* SnGeSi₄ (Cm), +2.4% [100] uniaxial strain, lateral dimensions fixed: GFN1-xTB (tight binding) E(ε) − E(0) 6.068 meV/atom, σ_uniaxial (tensile > 0) 3.072 GPa
* Mn₂SeSO₈ (Amm2), +2% (001) biaxial strain, out-of-plane dimension fixed: PBE+U magnetic moment 0.83 μB per atom
* Pt₂PdNiGe₄ (Pm): PET-OMat-S (machine-learned potential) (remark: without LO-TO splitting) ω_max(Γ) 248 1/cm
* TaNb5C5 (Cm): PBE mean density of states in a window of roughly ±0.4 eV centred on E_F 0.349 states/eV per atom